At the r2SCAN level, K2SiH6 (P63mc) shows a net magnetic moment μ of 0.00 Bohr magnetons per atom. At the r2SCAN level, HfAu (P4/nmm) shows a ρph(300 K) along the most conductive axis of 13.41 uOhm cm, a ρ_max/ρ_min over crystal directions of 1.91, a phonon-limited resistivity at 77 K from the Ziman formula (r2SCAN) of 3.09 uOhm cm, a phonon-limited (1/ρ)(dρ/dT) at T = 300 K from r2SCAN of 0.348 % per K, a Drude mean free time of electrons at 300 K from the r2SCAN functional of 15.2 fs and a ħω_p (r²SCAN) of 4.49 eV.